DFT results

Compound	Symmetry	System	Functional	Adsorption energy of the undissociated NH3 molecule with the r²SCAN meta-GGA [eV]
La4AuGe3(0 0 1) surface	Pmm2	-	r²SCAN	-0.74
LiSc3Se4(1 0 0) surface	I4/mmm	-	r²SCAN	-0.95
GdNiGa2	Cmmm	(131) surface	r²SCAN	-1.05
CdIn2GeAs4(1 0 2) surface	I-42m	-	r²SCAN	-1.09